DFT results

| Formula | Case | Method | Remark | Binding energy (positive if bound) relative to a free SH radical (charge 0 before and after) [eV] | Binding energy (positive if bound) relative to a free SH radical (Fermi level at the VBM of Si0.75Ge0.25) [eV] | Binding energy (positive if bound) relative to a free SH radical (Fermi level at mid-gap of Si0.75Ge0.25) [eV] | Binding energy (positive if bound) relative to a free SH radical (Fermi level at the CBM of Si0.75Ge0.25) [eV] |
|---|---|---|---|---|---|---|---|
| Si0.75Ge0.25(001)/SiO2 interface with Si0.75Ge0.25 pseudomorphically strained to Si | Si dangling bond (backed by two Si and one Ge, a centre of the Pb family) with added SH near the interface, 0.9 Å into the Si0.75Ge0.25 from interface 1 | HISS | one site in one model; the site was built around H, so may be tight; a lower structure may be missing; its depth differs with its charge; not checked against measurements | 2.93 | 2.93 | 2.93 | 2.65 |